DFT results

Ru2HfIn in P4/mmm by r2SCAN => free-carrier plasma energy without interband screening 4.44 eV, minimum unscreened plasma energy over polarizations 3.71 eV, lowest plasmon excitation energy 13.16 eV, solar energy absorption of an opaque layer 51 %, daylight transmittance of a 10 nm film 23 %, hyperbolic spectral bandwidth Δ(ħω) 0.00 eV
monoclinic MgAu₂In in #10 by r2SCAN => free-carrier plasma energy without interband screening 7.77 eV, minimum unscreened plasma energy over polarizations 7.21 eV, lowest plasmon excitation energy 9.71 eV, plasmonic quality factor −ε_1/ε_2 at 633 nm 1.4, solar energy absorption of an opaque layer 18 %, daylight transmittance of a 10 nm film 18 %
tetragonal Mn₂CuAl₃ in #123 by r2SCAN => free-carrier plasma energy without interband screening 4.20 eV, minimum unscreened plasma energy over polarizations 3.75 eV, lowest plasmon excitation energy 17.40 eV, plasmonic quality factor −ε_1/ε_2 at 633 nm 0.09, solar energy absorption of an opaque layer 40 %, daylight transmittance of a 10 nm film 23 %
orthorhombic ZnGaAl₄ in #63 by r2SCAN => free-carrier plasma energy without interband screening 8.49 eV, minimum unscreened plasma energy over polarizations 8.30 eV, lowest plasmon excitation energy 14.78 eV, plasmonic quality factor −ε_1/ε_2 at 633 nm 1.6, solar energy absorption of an opaque layer 12 %, daylight transmittance of a 10 nm film 9 %
cubic LaPt₄Bi in #216 by r2SCAN => free-carrier plasma energy without interband screening 2.95 eV, lowest plasmon excitation energy 11.49 eV, solar energy absorption of an opaque layer 42 %, daylight transmittance of a 10 nm film 19 %, mean imaginary part of the interband dielectric function from 800 to 2500 nm 50
tetragonal Cu₄Au₅Al in #123 by r2SCAN => free-carrier plasma energy without interband screening 7.51 eV, minimum unscreened plasma energy over polarizations 7.22 eV, plasmonic quality factor −ε_1/ε_2 at 633 nm 2.1, solar energy absorption of an opaque layer 20 %, daylight transmittance of a 10 nm film 41 %, hyperbolic spectral bandwidth Δ(ħω) 0.00 eV
monoclinic Y₄AsPSe₂ in #10 by r2SCAN => free-carrier plasma energy without interband screening 4.51 eV, minimum unscreened plasma energy over polarizations 4.00 eV, lowest plasmon excitation energy 1.76 eV, width of the transparent window on the high-energy side of the plasmon 0.40 eV, solar energy absorption of an opaque layer 55 %, daylight transmittance of a 10 nm film 78 %
orthorhombic Zr₃BN in #63 by r2SCAN => free-carrier plasma energy without interband screening 3.14 eV, minimum unscreened plasma energy over polarizations 2.68 eV, lowest plasmon excitation energy 17.67 eV, solar energy absorption of an opaque layer 47 %, daylight transmittance of a 10 nm film 26 %, hyperbolic spectral bandwidth Δ(ħω) 0.00 eV
tetragonal Ca₂IrPt₃Ge₄ in #115 by r2SCAN => free-carrier plasma energy without interband screening 4.39 eV, minimum unscreened plasma energy over polarizations 2.31 eV, lowest plasmon excitation energy 15.09 eV, plasmonic quality factor −ε_1/ε_2 at 633 nm 0.36, solar energy absorption of an opaque layer 39 %, daylight transmittance of a 10 nm film 30 %
monoclinic LaMg₃Pd in #11 by r2SCAN => free-carrier plasma energy without interband screening 3.45 eV, minimum unscreened plasma energy over polarizations 3.07 eV, lowest plasmon excitation energy 9.85 eV, plasmonic quality factor −ε_1/ε_2 at 633 nm 0.75, solar energy absorption of an opaque layer 33 %, daylight transmittance of a 10 nm film 29 %
orthorhombic BaPtBiSb in #63 by r²SCAN+rVV10 => free-carrier plasma energy without interband screening 3.67 eV, minimum unscreened plasma energy over polarizations 2.22 eV, lowest plasmon excitation energy 11.06 eV, solar energy absorption of an opaque layer 47 %, daylight transmittance of a 10 nm film 30 %, hyperbolic spectral bandwidth Δ(ħω) 0.19 eV
rhombohedral Nb₃W₂Mo₂ in #166 by r2SCAN => free-carrier plasma energy without interband screening 6.97 eV, minimum unscreened plasma energy over polarizations 6.68 eV, lowest plasmon excitation energy 10.92 eV, plasmonic quality factor −ε_1/ε_2 at 633 nm 0.17, solar energy absorption of an opaque layer 33 %, daylight transmittance of a 10 nm film 18 %